Compound & Space group & System & Theory & Theoretical energy band gap [eV] & experimental value \\
\hline
H2 O3 Te1 & #1 & P = 10 GPa & PBEsol & 2.9 & - \\
alpha-cristobalite SiO2 & P41212 & -1.5% biaxial strain in the (001) plane & PBE & 6.0 & unstrained SiO2 (quartz, P3121): band gap 9.0 eV (approximate) \\